First-principles data

GGA-PBE predicts that HfV3O8 (space group P-4m2) has a D_calc of 6.271 g/cc, an average nearest-neighbor distance of 1.916 Å, a cell parameter a of 3.398 Å, a cell length c of 10.54 Å and an average nearest-neighbor distance at the 4-coordinate V site of 1.897 Å.